Calculated properties

r2SCAN predicts that PbIn2S4 (space group Pnma) (remark: without LO-TO splitting) has a top zone-centre optical mode of 328 cm⁻¹.

r2SCAN+rVV10 and r2SCAN gives Cd3BeSe4 (space group P-43m) an elastic constant C11 of 76.7 GPa, an elastic constant C12 of 51.3 GPa and an elastic constant C44 of 27.5 GPa.

HSE06+SOC gives conduction electrons in C₁₂H₁₀Cl₂HgN₂O₄ (space group P1̄, triclinic) (remark: The electrons are so heavy that they may hop rather than move in bands, which the calculation assumes) a Seebeck coefficient at 300 K and a carrier concentration of 1e+18 cm⁻³ of -649 μV K⁻¹, a Seebeck coefficient at 300 K and a carrier concentration of 1e+19 cm⁻³ of -450 μV K⁻¹, a Seebeck coefficient at 300 K and a carrier concentration of 1e+20 cm⁻³ of -253 μV K⁻¹ and a Seebeck coefficient at 300 K and a carrier concentration of 1e+21 cm⁻³ of -77 μV K⁻¹.

r2SCAN+rVV10 predicts that silver copper indium selenide (AgCuIn₂Se₄) (space group I4̄, tetragonal) has an Ag phonon band center of 77 cm⁻¹, a Cu phonon band center of 115 cm⁻¹, an In phonon band center of 121 cm⁻¹ and a Se phonon band center of 152 cm⁻¹.

r2SCAN and HSE06 predicts that sodium cobalt selenide (Na₂CoSe₂) (space group Ibam, orthorhombic) has a frequency of the strongest IR mode of 210 cm⁻¹, an IR intensity of the most intense mode of 199 km/mol, a total IR intensity of 767 km/mol and a highest polar longitudinal optical phonon frequency of 253 cm⁻¹.

r2SCAN gives Zn4B6O12Te (space group I-43m) a static dielectric constant ε0 of 8.1.

r2SCAN+rVV10 gives Bi2ZnF12 (space group P-1) (remark: without LO-TO splitting) a top zone-centre optical mode of 599 cm⁻¹.

r2SCAN gives barium lanthanum rhodium oxide (Ba₃LaRhO₆) (space group R3̄c, rhombohedral) a theoretical band gap of 2.19 eV.

r2SCAN+rVV10 gives magnesium indium sulfide (Mg₃In₂S₆) (space group R3, rhombohedral) (T = 600 K) a phonon thermal conductivity along the a axis of 1.9 W/(m·K), a κL along b of 1.9 W/(m·K) and a κL along c of 2.1 W/(m·K).

r2SCAN+rVV10 and r2SCAN predicts that strontium zinc phosphide (Sr₂ZnP₂) (space group Cmc2₁, orthorhombic) has a piezoelectric stress coefficient e33 maximized over crystal orientation of 0.93 C/m2, a largest longitudinal piezoelectric charge coefficient of 35.3 pC/N, a maximum shear piezoelectric charge constant of 65.4 pC/N, a magnitude of dh of 3.4 pC/N, a piezoelectric voltage constant g33 maximized over crystal orientation of 143 mV m/N and a largest squared thickness coupling factor of 6.8 %.

r2SCAN predicts that ScAs3O9 (space group Cc) (remark: signs depend on the cell's orientation) has a purely electronic Pockels coefficient r42 of 0.89 pm/V, a purely electronic Pockels coefficient r23 of 0.88 pm/V, a purely electronic Pockels coefficient r11 of 0.53 pm/V, a purely electronic Pockels coefficient r33 of -0.36 pm/V, a purely electronic Pockels coefficient r13 of -0.23 pm/V and a purely electronic Pockels coefficient r21 of -0.11 pm/V.

r2SCAN predicts that rorisite (CaClF) (space group P4/nmm, tetragonal) has an rms displacement of Ca along c at 298 K of 0.108 angstrom, an rms displacement of Ca perpendicular to c at 298 K of 0.089 angstrom, an rms displacement of Cl along c at 298 K of 0.107 angstrom, an rms displacement of Cl perpendicular to c at 298 K of 0.107 angstrom, an rms displacement of F along c at 298 K of 0.107 angstrom and an rms displacement of F perpendicular to c at 298 K of 0.093 angstrom.

r2SCAN+SOC gives conduction electrons in BaAg₂SiSe₂S₂ (space group C2, monoclinic) a maximum S²σ/τ at 300 K for abs(S) ≥ 100 μV/K of 2.2 ×10¹⁰ W/(m K² s) and a maximum S²σ/τ at 600 K for abs(S) ≥ 100 μV/K of 8.4 ×10¹⁰ W/(m K² s).

r2SCAN gives HfZrSi₂O₈ (space group I4̄m2, tetragonal) a hull distance of 0.0 meV/atom, a cohesive energy Ec of 7.11 eV/atom, a crystal density of 5.78 g/cm^3 and a ΔEf with SOC of -3.435 eV/atom.

r2SCAN+U predicts that AgMo₃O₆(PO₄)₂ (space group P2₁/m, monoclinic) has a first-neighbor distance r(P–O) of 1.52 angstrom, a first-neighbor distance r(Mo–O) of 1.68 angstrom and a first-neighbor distance r(Ag–O) of 2.38 angstrom.

r2SCAN gives zirconium aluminum nitride (Zr₃AlN) (space group Cmcm, orthorhombic) a percentage change in lattice constant a for a volume change of 1% of 0.28, a relative change in lattice constant b (%) for a volume expansion of 1% of 0.41 and a percent change in lattice parameter c per 1% change in volume of 0.31.

r2SCAN predicts that YAl2N3 (space group Cmc21) (at 300 K) has a lattice thermal conductivity (kL) of 19 W/(m·K), a lattice thermal conductivity κ_pure of isotopically pure material of 19 W/(m·K), a κL at 100 nm grain size of 8.8 W/(m·K), a lattice thermal diffusivity αL of 8.5 mm²/s, a ρc_v of 2.26 MJ/(m³ K) and a heat-capacity-weighted mean anharmonic linewidth relative to frequency (%) of 0.76.

r2SCAN gives copper niobium oxide (CuNb₃O₈) (space group P2₁/c, monoclinic) an rms displacement of Cu along the a axis at 298 K of 0.124 angstrom, an rms vibrational amplitude of Cu in the b direction at 298 K of 0.097 angstrom, an rms displacement of Cu along c at 298 K of 0.111 angstrom, an rms displacement of Nb along the a axis at 298 K of 0.070 angstrom, an rms vibrational amplitude of Nb in the b direction at 298 K of 0.068 angstrom and an rms displacement of Nb along c at 298 K of 0.070 angstrom.

r2SCAN+U predicts that nickel manganese titanium oxide (NiMnTi₂O₆) (space group R3, rhombohedral) has an rms atomic displacement of nickel per Cartesian direction at 298 K of 0.067 angstrom, an rms atomic displacement of manganese per Cartesian direction at 298 K of 0.074 angstrom, an rms atomic displacement of titanium per Cartesian direction at 298 K of 0.063 angstrom and an rms atomic displacement of oxygen per Cartesian direction at 298 K of 0.073 angstrom.

r2SCAN gives α-Zn3(PO4)2 (space group C2/c) (at 300 K) a phonon thermal conductivity along the a axis of 2.6 W/(m·K), a κL along b of 2.6 W/(m·K) and a κL along c of 1.8 W/(m·K).

r2SCAN gives Sr3ErRhO6 (space group R-3c) (at 300 K) a frequency below which phonons contribute 50% of κL in 100 nm grains of 81 cm⁻¹ and a frequency below which phonons contribute 90% of κL in 100 nm grains of 198 cm⁻¹.

r2SCAN+U predicts that Ni2FePdO6 (space group R3) has a Ni phonon band center of 247 cm⁻¹, a Fe phonon band center of 230 cm⁻¹, a Pd phonon band center of 251 cm⁻¹ and an O phonon band center of 440 cm⁻¹.

r2SCAN+rVV10 gives the K-Yb-Mg-Bi compound K₂YbMgBi₂ (space group P4̄m2, tetragonal) (T = 300 K) a median phonon group velocity (heat-carrying modes, κ_max direction) of 1.2 km s⁻¹ and a median lifetime of the phonons responsible for heat conduction along the easiest heat-flow direction of 21 ps.

r2SCAN gives zinc beryllium oxide (Zn₃BeO₄) (space group Pmn2₁, orthorhombic) a phonon cut-off frequency ν_max of 811 cm⁻¹, a highest zone-center longitudinal optical phonon frequency of 811 cm⁻¹, an arithmetic mean of the phonon frequencies of 389 cm⁻¹, a Debye temperature from the mean phonon frequency of 746 K, a largest gap in the vibrational density of states (VDOS) of 104 cm⁻¹ and a zero-point energy of 72.3 meV/atom.